First-principles data

According to evGW0@PBEsol, gallium trichloride (P21/c) (at a pressure of 8 GPa) has a calculated band gap of 5.46 eV.
At the r2SCAN+D3(BJ) level, PbH3BrClF (Pnma) (at a pressure of 2 GPa) shows a hole mass (harmonic mean over directions) of 1.699 m_e.